r²SCAN run on VMoNi8 in #83 finished: computed band gap = 0.00 eV
HSE06 run on Cd3Be2Se4Te in #160 finished: computed band gap = 0.92 eV
PBEsol run on K2CuAgHf2Se6 in #38 finished: median energy of the optical transitions = 3.579 eV
PET-OMat-S (machine-learned potential) run on ZrPdAuIn in #216 finished: bulk modulus = 125 GPa
PET-OMat-S (machine-learned potential) run on BaPb2Te2Se in #71, with the lattice vectors of SrPb2Te2Se finished: shear modulus (Hill average) = 19.29 GPa, Young's modulus (Hill average) = 50.75 GPa, Poisson's ratio (Hill average) = 0.316, longitudinal speed of sound in a polycrystal = 3.168 km/s, transverse speed of sound in a polycrystal = 1.644 km/s, elastic Debye temperature = 168.5 K
PBEsol run on Cu2In3Bi in #42 finished: density = 9.280 g/cm³, mean distance to the nearest neighbour = 2.791 Å, lattice constant a = 5.405 Å, lattice constant b = 9.514 Å, lattice constant c = 9.471 Å, mean distance from the Cu site to its 10 nearest neighbours = 2.821 Å
LDA run on Zr3Fe2Cu in #123 finished: computed band gap = 0.00 eV
PET-OMat-S (machine-learned potential) run on ZrAg3 in #221 finished: longitudinal speed of sound in a polycrystal = 3.536 km/s, transverse speed of sound in a polycrystal = 1.285 km/s, elastic Debye temperature = 161.5 K
optB88-vdW run on Rb2LiCdF6 in #225, (001)-plane biaxial strain: -0.5% finished: volume = 15.1 Å³ per atom
PBEsol run on La4AuAg2Ga in #166 finished: density of states within about 0.2 eV of the Fermi level = 0.936 states/eV per atom
rVV10 run on CrAsS4 in C2/m, started as C2/m (form 1) finished: largest spin moment on one atom = 2.620 μB
PET-OMat-S (machine-learned potential) run on FeMn2PtNi4 in #47 (remark: not the ground state) finished: volume = 12.1 Å³ per atom